cobalt iron nitride (CoFe3N4) (Amm2) | MS1 (remark: doubtful: it includes the strain energy of another functional's geometry) | ΔE vs. Pc order 1.841 meV/atom